First-principles data

We ran r2SCAN on monoclinic BaSr2F7 [No. 12] and found that its incompressibility is 60 GPa.

When SnTe [Pm-3m] is calculated with r2SCAN+rVV10, the incompressibility is 46 GPa. When SnTe (cubic, Fm-3m) is measured, the bulk modulus is 43.3 GPa (single crystal, 250 K, from single-crystal elastic constants).

We ran r2SCAN+U on Mn2SiO4 [Pnma] and found that its incompressibility is 129 GPa. Experimentally, it has a bulk modulus of 128.8 GPa (olivine, single crystal, 298 K, adiabatic, Hill average of single-crystal constants, resonance).

When orthorhombic KSn3As3 [No. 62] is calculated with r2SCAN+rVV10, the incompressibility is 23 GPa.

When orthorhombic Sr2RhPtIn4 [No. 38] is calculated with r2SCAN, the incompressibility is 58 GPa.

When HfTa2Cr8Al [P3m1] is calculated with r2SCAN, the incompressibility is 228 GPa.

When orthorhombic KFeF4 (potassium tetrafluoroferrate(III)) [No. 63] is calculated with r2SCAN+U, the incompressibility is 50 GPa.

We ran r2SCAN on orthorhombic SrCaZnAl [No. 38] and found that its incompressibility is 32 GPa.